Simulation summary

Within r2SCAN+U, VAsO5 in P212121 is found to have a net magnetic moment of 0.00 μB/atom. Within r²SCAN, tetragonal Cr2 O6 Pt1 in P4₂/mnm, No. 136 is found to have a shear modulus of 106 GPa and a Young's modulus of 279 GPa.